{"compound": "hexagonal CsCuTe", "space_group": "#194", "method": "PBEsol", "compression modulus [GPa]": 32}
{"compound": "rhombohedral Ag₂AuIn₂Sb", "space_group": "#166", "method": "optPBE-vdW", "ΔE_f [eV per atom]": -0.02}